| crystal | space group | case | method | result |
|---|---|---|---|---|
| tetragonal Fr2AsCl5 | #107 | biaxially strained by +0.75% in the (001) plane | r²SCAN | lowest Γ-point phonon frequency excluding acoustic modes (imaginary reported as negative) 29.10 cm^-1; relative permittivity εr (electronic contribution, averaged over directions) 2.760; long-wavelength refractive index n∞ averaged over polarisation directions 1.661; birefringence (ne − no) -0.123 |
| hexagonal ordered GaTe0.5S0.5 | #186 | biaxially strained by +2.4% in the (0001) plane, cell otherwise fixed | MACE-MPA-0+D3(BJ) (machine-learned potential) | lowest Γ-point phonon frequency excluding acoustic modes (imaginary reported as negative) 18.46 cm^-1 |